Q: What does hybrid DFT (HSE06) give for a near-interface Si dangling bond (three N neighbours) with an extra Br, Si3N4 on polar-face GaN (1.0 Å into the amorphous Si3N4 from interface 2, the N face, (000-1), of GaN against Si3N4) (remark: one site in one model; a lower structure may be missing; the defect moves or rebonds away from this site; this method missed its lab check)?
A: The +1/0 CTL relative to the GaN VBM is 1.72 eV.

Q: What does HISS give for a Ga vacancy near the interface of SiO2 on the polar faces of GaN (3.9 Å into the GaN from interface 2, the N face, (000-1), of GaN against SiO2, at a site bonded to 4 N) (remark: one site in one model; not converged with the cell's size; an unsure charge correction; the same calculation in HSE06 missed its lab check)?
A: The -2/-3 CTL relative to the GaN VBM is 2.42 eV.